Computed values

Y$_{2}$O$_{2}$Se (yttrium oxyselenide) (space group I4/mmm), under 6 GPa by DFT-HSE06 → theoretical smallest direct gap 3.669 eV
Cu$_{2}$InAlO$_{4}$ (space group P-3m1) by DFT-PBE → theoretical smallest direct gap 1.213 eV
PbHgSe$_{2}$, two-dimensional structure, isotropic in-plane strain of +0.75% by HSE03 → theoretical smallest direct gap 0.835 eV
MoSSe (space group P-6m2), -0.5% uniaxial strain along [11-20] by PBE+D3(BJ) → theoretical smallest direct gap 0.883 eV